| Compound | Space group | Method | Average volume per atom [Å^3/atom] |
|---|---|---|---|
| ZrTi3S5O3 | Amm2 | PBE+U | 18.1 |
| Nb2AsN | Pc, No. 7 | PET-MAD-S 1.6 (machine-learned potential) | 15.3 |